Computed values

| crystal | space group | experiment | theory | result |
|---|---|---|---|---|
| MgSbTe₂I | R3̄m | - | r2SCAN+rVV10 | volumetric mass density 5.42 g/cm3; energy relative to the most stable decomposition products 18 meV atom⁻¹; cohesive energy 2.81 eV/atom |
| HfZrO4 | P2/c | - | DFT (r2SCAN) | volumetric mass density 7.47 g/cm3; cohesive energy 7.64 eV/atom |
| cadmium manganese telluride (CdMn₃Te₄) | P4̄3m | - | r2SCAN+rVV10 | volumetric mass density 5.14 g/cm3; energy relative to the most stable decomposition products 25 meV atom⁻¹; cohesive energy 3.25 eV/atom |
| titanium molybdenum nitride (Ti₉MoN₁₀) | P4/m | - | DFT (r2SCAN) | volumetric mass density 5.81 g/cm3; energy relative to the most stable decomposition products 24 meV atom⁻¹; cohesive energy 6.56 eV/atom; density of states at the Fermi energy 0.38 per eV per atom |
| intermetallic Zr₃Ni₅Pd₄ | Amm2 | - | DFT (r2SCAN) | volumetric mass density 9.59 g/cm3; energy relative to the most stable decomposition products 56 meV atom⁻¹; cohesive energy 5.29 eV/atom; density of states at the Fermi energy 0.37 per eV per atom |
| NaAu2In3 | Cmcm | - | DFT (r2SCAN) | volumetric mass density 9.31 g/cm3; energy relative to the most stable decomposition products 50 meV atom⁻¹; cohesive energy 2.83 eV/atom; density of states at the Fermi energy 0.35 per eV per atom |
| TaNi4IrCuTe2 | C2/m | - | DFT (r2SCAN) | volumetric mass density 10.88 g/cm3; energy relative to the most stable decomposition products 31 meV atom⁻¹; cohesive energy 4.98 eV/atom; density of states at the Fermi energy 0.36 per eV per atom |
| rubidium lithium iron fluoride (Rb₂LiFeF₆) | Fm3̄m | - | r2SCAN+U | volumetric mass density 4.19 g/cm3; energy relative to the most stable decomposition products -7 meV atom⁻¹ |
| Cd2SnGeN4 | Pc | - | r2SCAN+rVV10 | volumetric mass density 6.89 g/cm3; energy relative to the most stable decomposition products 41 meV atom⁻¹; cohesive energy 3.70 eV/atom |
| holmium gold oxide (HoAuO₂) | P6₃/mmc | - | DFT (r2SCAN) | volumetric mass density 10.10 g/cm3 |
| lanthanum manganese oxide (La₂MnO₄) | P4₂/ncm | - | r2SCAN+U | volumetric mass density 6.39 g/cm3; energy relative to the most stable decomposition products 71 meV atom⁻¹ |
| Be₃B₇N₇Te₃ | P1̄ | - | DFT (r2SCAN) | volumetric mass density 3.48 g/cm3; energy relative to the most stable decomposition products 40 meV atom⁻¹; cohesive energy 5.82 eV/atom |
| Ta₅C₃N₃ | C2/m | - | DFT (r2SCAN) | volumetric mass density 12.85 g/cm3; energy relative to the most stable decomposition products 99 meV atom⁻¹; cohesive energy 7.86 eV/atom; density of states at the Fermi energy 0.25 per eV per atom |
| LiPa2TaO8 | C2221 | - | DFT (r2SCAN) | volumetric mass density 7.82 g/cm3; cohesive energy 7.17 eV/atom |
| LiB5C27N4 | Pmm2 | - | DFT (r2SCAN) | volumetric mass density 2.08 g/cm3; energy relative to the most stable decomposition products 39 meV atom⁻¹; cohesive energy 7.24 eV/atom; density of states at the Fermi energy 0.03 per eV per atom |
| tungsten silicide (WSi₂) | C2/m | WSi2 (C11b, I4/mmm): density 9.9 g/cm³ | DFT (r2SCAN) | volumetric mass density 9.38 g/cm3; energy relative to the most stable decomposition products 111 meV atom⁻¹; cohesive energy 5.97 eV/atom; density of states at the Fermi energy 0.15 per eV per atom |